Computed values

Crystal  Space group  Case  Method  Calculated E_g [eV]  expt.
CdO3Sn  R32  +3% biaxial strain in (0001), no Poisson relaxation  PBE+D3(BJ)  0.00  unstrained CdO3Sn (perovskite): band gap 3.0 eV
M-type LuTaO4  C2/c  -  HSE06@PBE  5.96  -